Q: What does r²SCAN give for Cs₂RbCr₃Se₆ (cesium rubidium chromium selenide) (Cm)?
A: The incompressibility is 47 GPa.

Task: estimate the r²SCAN result for cadmium replacing gold (Cd_{Au}) in RbKAuAs (rubidium potassium gold arsenide) (Ama2) (1 in 8) (remark: doubtful).
Answer: net spin magnetisation per cell 0.250 Bohr magnetons and largest single-site spin moment (m_max) 0.013 Bohr magnetons

Q: What does HSE06 give for As substituting for Sb in A15 V3Sb (Pm-3n) (1 in 8)?
A: The substitution energy E_sub is -0.93 eV.

Task: estimate the HSE06 result for MnRh5In4 (P4/mmm).
Answer: total magnetic moment per atom 0.49 Bohr magnetons per atom

Q: What does r2SCAN+D3(BJ) give for a neutral strontium vacancy defect (v_{Sr}) in Dion–Jacobson phase CsSr₂Nb₃O₁₀ (32-atom cell, from the pure elements)?
A: The formation energy is 10.31 eV.

Task: estimate the r²SCAN result for Ti3WRu4 (R-3m).
Answer: formation energy -0.55 eV/atom

Q: What does PBEsol give for a neutral titanium vacancy defect (v_{Ti}) (8-fold site) in MgTi₃Co₄ intermetallic (R-3m) (32-atom cell)?
A: The average outward displacement of the defect's nearest neighbors is 0.029 Å and the maximum host-atom displacement Δr_max is 0.097 Å.

Task: estimate the PBEsol result for La₃Zn₂ intermetallic (I4/mmm).
Answer: a-axis length 3.744 Å and cell length c 19.02 Å

Task: estimate the BEEF-vdW result for the (001) surface plane of Y₂Ge₃ (yttrium germanide) (Immm) (8.3 Å film) (remark: doubtful: it includes the strain energy of another functional's geometry).
Answer: specific surface energy 1.69 J/m²

Task: estimate the HSE06 result for Mg₂₅Sn₂Te₂₇ (magnesium tin telluride) (R3m) (far pair).
Answer: closest separation of the Sn atom pair 7.980 Å

Q: What does PBEsol+U give for a neutral Cu-on-Pd antisite in PdCuGaO4 (Imma) (28-atom cell)?
A: The net spin magnetisation per cell is 3 Bohr magnetons and the largest single-site spin moment (m_max) is 0.758 Bohr magnetons.

Q: What does r2SCAN+D3(BJ) give for the (010) surface of SrYAuSe3 (P21/m) (6.1 Å film)?
A: The computed minimum direct band gap is 1.323 eV.

Task: estimate the HSE06 result for YSc₃In₄N₈ (yttrium scandium indium nitride) (R3m).
Answer: computed max. energy gap near E_F 1.538 eV and computed E_gap (HOMO-LUMO) 1.538 eV

Task: estimate the PBEsol+SOC result for KNdS2 (R-3m).
Answer: largest single-site spin moment (m_max) 2.866 Bohr magnetons and largest magnitude of the atomic orbital moment μ_L 2.068 Bohr magnetons

Task: estimate the MS-B86bl result for Sc₃NiC₄ (scandium nickel carbide) (Immm) (remark: doubtful: it includes the strain energy of another functional's geometry).
Answer: formation energy -0.46 eV/atom

Q: What does EAM (force field) give for FePt₃Au₂ intermetallic (C2/m)?
A: The volume per atom is 14.8 Å3/atom.

Q: What does r²SCAN give for Np₂SO (P4/mmm)?
A: The total magnetic moment per atom is 2.18 Bohr magnetons per atom.

Q: What does HSE06 give for the (10-10) surface plane of Ca₃NiIn₃Ge₂ (calcium nickel indium germanide) (P-62m) (12.6 Å film) (remark: doubtful: it includes the strain energy of another functional's geometry)?
A: The specific surface energy is 0.95 J/m².

Q: What does PET-OMat-S (machine-learned potential) give for Ca4FeMnNiC5 (Cm)?
A: The volume per atom is 16.1 Å3/atom.

Q: What does HSE06+D3 give for a 2D sheet of PbZnSeTe (P3m1) (1 layer)?
A: The computed minimum direct band gap is 1.957 eV and the directionally averaged hole effective mass (harmonic mean) is 0.201 m0.

Task: estimate the DD-RSH-CAM result for tantalum replacing titanium (Ta_{Ti}) in TiAl₂Cl₈ (titanium aluminum chloride) (C2/c) (1 in 4).
Answer: computed E_gap (HOMO-LUMO) 4.211 eV, net spin magnetisation per cell 9 Bohr magnetons and largest single-site spin moment (m_max) 1.922 Bohr magnetons

Q: What does SCAN give for the (100) surface plane of Al₂PAs (Pca2₁) (10.2 Å film) (remark: doubtful: it includes the strain energy of another functional's geometry)?
A: The specific surface energy is 0.72 J/m².

Task: estimate the PBEsol result for nitrogen replacing oxygen (N_{O}) (next to 1 Cr, 2 Ni and 1 Zn) in ZnCrNiO₄ (zinc chromium nickel oxide) (Imma) (1 in 16).
Answer: density of states N(E) averaged over approximately E_F ± 0.4 eV 0.396 states/eV per atom, degree of spin polarisation around E_F 90.16 %, net spin magnetisation per cell 15 Bohr magnetons and largest single-site spin moment (m_max) 2.203 Bohr magnetons

Q: What does r²SCAN give for the (10-10) surface plane of In₂Ga₄As₃Sb₃ (P31m) (6.4 Å film)?
A: The specific surface energy is 0.53 J/m².